First-principles data

formula & space group & system & functional & electronic density of states near the Fermi level (within about 0.2 eV) [states/eV per atom] \\
\hline
Si4 Ta1 W1 & No. 123 & - & optB88-vdW & 0.215 \\
Al1 Ti1 & No. 62 & on the lattice of TiSi & DFT-PBE & 0.822 \\